With PBEsol, we obtain for monoclinic HfTiSiGe in #6 a mean distance from the Hf site to its 7 nearest neighbours of 2.720 Å. With LDA, we obtain for monoclinic Zr₂WHfSi₄ in #6 a mean distance from the Hf site to its 7 nearest neighbours of 2.707 Å. Calculations on Hf3MoSi4 in Pm with PBE yield a mean distance from the Hf site to its 7 nearest neighbours of 2.738 Å. With PBEsol, we obtain for monoclinic ZrW₂HfSi₄ in #6 a mean distance from the Hf site to its 7 nearest neighbours of 2.652 Å.